{"compound": "rhombohedral SrBaS2", "space_group": "R-3m", "system": "gap: HSE06, wavelength: 589, thickness: 500", "method": "an independent-particle absorption spectrum (r2SCAN, shifted to HSE06's gap)", "Abbe number": 16.3}
{"compound": "Ba2CdI3Br3", "space_group": "P31m", "system": "gap: HSE06, wavelength: 589, thickness: 500", "method": "an independent-particle absorption spectrum (r2SCAN+rVV10, shifted to HSE06's gap)", "Abbe number": 13.1}
{"compound": "rutile SnO2", "system": "gap: HSE06, wavelength: 589, thickness: 500", "method": "an independent-particle absorption spectrum (r2SCAN, shifted to HSE06's gap)", "Abbe number": 30.7}
{"compound": "anatase (TiO2)", "method": "an independent-particle absorption spectrum (r2SCAN, shifted to G0W0's gap)", "Abbe number": 19.3, "spread of the onset of absorption between polarisations [eV]": 0.62, "limiting solar efficiency of a film 500 nm thick [%]": 0.0, "absorption coefficient at 315 nm [per μm]": 0.00, "birefringence at 315 nm": 0.203, "refractive index at 315 nm": 2.84, "expt.": "size of the birefringence = 0.073 (anatase, at 589 nm), refractive index = 2.6 (anatase, at 589 nm, single value)"}
{"compound": "hexagonal WO3", "space_group": "P6mm", "method": "an independent-particle absorption spectrum (r2SCAN+D4, shifted to HSE06's gap)", "remark": "on HSE06's gap", "Abbe number": 17.3}
{"compound": "orthorhombic SnF2", "method": "an independent-particle absorption spectrum (r2SCAN+rVV10, shifted to HSE06's gap)", "remark": "on HSE06's gap", "Abbe number": 20.6, "absorption coefficient at 240 nm [per μm]": 43.02}
{"compound": "monoclinic PbSnO4H4", "space_group": "C2", "system": "gap: HSE06, wavelength: 589, thickness: 500", "method": "an independent-particle absorption spectrum (r2SCAN+rVV10, shifted to HSE06's gap)", "Abbe number": 19.9}
{"compound": "rhombohedral ScLaO3", "space_group": "R3c", "method": "r2SCAN with independent particles and HSE06's gap", "Abbe number": 39.7}